Computed values

scandium vanadium nitride Sc4VN5 (R-3m) / PBEsol / volume: 10.5 A^3/atom
TaVSe5 (Pm), at 4 GPa / PET-OMat-S (machine-learned potential) / volume: 22.8 A^3/atom